Computed values

r2SCAN0 run on monoclinic La2AlInSe4 in Pm (remark: doubtful: it includes the strain energy of another functional's geometry) finished: energy of mixing from LaInSe2 and LaAlSe2 in the Pmc21 structure = 9.085 meV/atom